DFT results

Crystal, Case, Method, Remark, "Relative energy of the parent bulk polymorph, referenced to bulk monoclinic P21/c [meV per cation]"
5-cation-layer unsupported (011) slab of polar Pmn2_1 HfO2, "planes indexed using lattice constants 3.4, 5.1, 3.8 Å, surface oxygen replaced by NH, 2 on each face of the 43 Å² cell", LDA on r2SCAN+rVV10 geometries, not checked against measurements, 101.0